Si3Ge in the P-4m2 structure with 2.08% substitution of Si by Tl (7.5×10²⁰ cm⁻³) (ordered alloy, periodic array of neutral dopants, site beside 2 Si and 2 Ge, at the undoped r2SCAN lattice, a competing form, moved to the site beside 4 Si, site symmetry -42m) was studied in r²SCAN (remark: not checked against measurements), where its energy relative to the preferred form with site symmetry mm2 equals 0.17 eV, its mean nearest-neighbor distance of Tl equals 2.537 Å and its displacement of Tl from the lattice site equals 0.00 Å.